{"compound": "bare Ru(0001)", "system": "reaction Hf(NMe2)4 → Hf(NMe2)3* + NMe2* (Hf(NMe2)4 = tetrakis(dimethylamido)hafnium) at a full inhibitor layer of diethyl sulfide (bound by Et2S → C2H5S* + C2H5*; 2.5 per nm²), less one molecule per cell,, 1.57 nm² cell, gas at 10 Pa", "method": "transition-state theory on optB88-vdW//r²SCAN+rVV10", "remark": "not checked against measurements; the inhibitors move aside, over an unknown barrier; the top may be a constrained point on the way into the layer; with estimated vibrations", "lg(k/s⁻¹) for the reaction starting from the adsorbed state, 250 °C": 3.5}
{"compound": "Si dangling bond with two N and one O back bonds near the Si(001)/Si4O5N2 interface", "system": "4.1 Å into the amorphous Si4O5N2 from interface 1, total charge 0, reaction: Si-F + H2O → Si-OH + HF", "method": "r²SCAN+rVV10", "remark": "one path at one site in one model; an end point may not be fully relaxed; not checked against measurements", "ΔE_IS relative to a lone neutral passivated DB and H2O gas [eV]": -0.49, "TS energy vs. isolated neutral passivated site + H2O(g) [eV]": 1.24}
{"compound": "pseudomorphic iridium on osmium (0001)", "method": "RPBE", "remark": "the same calculation in r2SCAN+rVV10 missed its lab check on wetting", "per-atom energy of deposited monolayer 1 relative to the unstrained bulk metal (negative if the film wets the substrate) [eV]": -0.35, "ΔE per atom for adding monolayer 2 from unstrained bulk metal [eV]": 0.05, "ΔE per atom for adding monolayer 3 from unstrained bulk metal [eV]": 0.06, "Δγ = (E_ML/sub − E_sub − N E_bulk)/A [J m-2]": -0.85, "cohesive energy per atom of the first monolayer on the substrate, including film–substrate bonding, vs. free atoms (positive = bound) [eV]": 6.88, "E_buried − E_overlayer per film atom, for the first monolayer under the top substrate layer [eV]": 0.50}
{"compound": "non-crystalline Si3N4 with 4.3 surface NH2 and 4.3 surface NH per square nanometer", "system": "reaction Ru(dmbd)(CO)3 → RuC9H10O3(NH2)* (in which the surface's Si-N bond parts, with what it took from the surface in brackets; Ru(dmbd)(CO)3 = tricarbonyl(2,3-dimethylbutadiene)ruthenium) at a full inhibitor layer of acetylacetone (enol) (bound by Hacac + NH2* → C5H7O2* + NH3; 3.4 per nm²), in-plane cell area 1.16 nm², pressure of the gas 10 Pa", "method": "transition-state theory on optB88-vdW//r²SCAN+rVV10", "remark": "not checked against measurements; from a constrained structure, not a true saddle; its edge-sharing tetrahedra may be unusually reactive; one patch of a glass that a learned potential made; other bonds change too; the final products' energy is unknown; the slab has a lower form; with estimated vibrations", "log10(r_net / s⁻¹) per site at 150 °C, competing reactions neglected": -44.3, "log10(r_net / s⁻¹) per site at 250 °C, competing reactions neglected": -36.5, "log10(r_net / s⁻¹) per site at 350 °C, competing reactions neglected": -31.1}